formula	system	method	remark	shortest Fe–N bond distance to the departing ligand in the reactant [Å]	longest iron-nitrogen distance to the departing ligand in the reactant [Å]	overall Wiberg-Mayer bond order between the leaving ligand and the rest of the complex	Bader charge of the leaving ligand in the reactant [e]	unrelaxed electronic dissociation energy [kJ/mol]
the gas-phase reaction Fe(triaz)3 → Fe(triaz)2 + triaz	triaz: 1,3-diisopropyltriazenido	PBE0-D3(BJ)	a ground state's spin is unsure	1.932	1.952	0.95	-0.49	312